TaMo3 in P-1, no. 2 | SG4 | density of states within about 0.4 eV of the Fermi level: 0.497 states/eV per atom
Sc2CuSe4 in I41/amd, no. 141, Br_Se, 1 out of 16 | LDA | density of states within about 0.4 eV of the Fermi level: 0.431 states/eV per atom
MnFe4Al3 in P4/mmm, no. 123, Zn_Al (8-fold site), 1 out of 12 | GGA-PBEsol (remark: doubtful) | density of states within about 0.4 eV of the Fermi level: 1.095 states/eV per atom | spin polarisation near the Fermi level: -3.17 % | net spin moment of the cell: 13.35 μB
Cs2MgPbAs2 in P-4m2, no. 115 | GGA-PBEsol | density of states within about 0.4 eV of the Fermi level: 0.217 states/eV per atom
Zr3In4 in P4/mbm, no. 127 | PET-MAD-S 1.6 (machine-learned potential) | formation energy: -0.26 eV per atom
CuGeAsS(11-20) slab in R3m, no. 160, slab thickness = 9.6 Å | HSE (remark: doubtful: it includes the strain energy of another functional's geometry) | surface energy: 0.58 J/m²
W4AlSe8 in F-43m | HSE (remark: doubtful: it includes the strain energy of another functional's geometry) | formation energy: -0.54 eV per atom
AlBN2(010) slab in Pc, no. 7, slab thickness = 11.3 Å | HISS | electron affinity: 1.43 eV